First-principles data

Formula & Case & Theory & Remark & Result \\
\hline
reaction (CH3)2NNH2* → N(CH3)2* + NH2* on Ru(0001) precovered with 1.9 (EtCp) per nm² & simulation cell of 1.59 nm² in the surface plane & optB88-vdW//rev-vdW-DF2 & the same calculation in rev-vdW-DF2 missed its lab check on clean surfaces' barriers & forward activation barrier from the adsorbed reactant 0.21 eV \\
elementary step CH$_3$CCCCH* + * → CH$_2$CCCCH* + H* on Mo(110) & - & r2SCAN+rVV10//rev-vdW-DF2 & the same calculation in rev-vdW-DF2 missed its lab check & forward activation barrier from the adsorbed reactant 0.64 eV; E$_{TS}$ relative to the gas-phase reactant -5.50 eV \\
the reaction CH2* → CH* + H* on Si-terminated C54-TiSi2(111) & - & r2SCAN+rVV10//rev-vdW-DF2 & the same calculation in rev-vdW-DF2 missed its lab check & forward activation barrier from the adsorbed reactant 0.68 eV \\
bond-breaking step N$_2$H$_4$* → NH$_2$NH* + hydrogen adatom on rhodium (211) with a preadsorbed NH density of 9.4 nm⁻² & simulation cell of 1.07 nm² in the surface plane & r2SCAN+rVV10//rev-vdW-DF2 & the same calculation in rev-vdW-DF2 missed its lab check on clean surfaces' barriers; the surface itself rearranges; the slab's lower magnetic state isn't used & forward activation barrier from the adsorbed reactant 1.15 eV; reverse barrier height, E$_b$,rev, from products at infinite separation on the surface 1.44 eV; E$_{TS}$ relative to the gas-phase reactant 0.23 eV; TS energy shift, covered minus clean surface, gas-referenced 1.44 eV \\
the reaction PF* → F* + P* on Ir(111) & - & r2SCAN+rVV10//rev-vdW-DF2 & the same calculation in rev-vdW-DF2 missed its lab check & forward activation barrier from the adsorbed reactant 1.18 eV \\